DFT results

* La4Cr3O6I6 in Pm: r2SCAN+U calculated bandgap 0.1 eV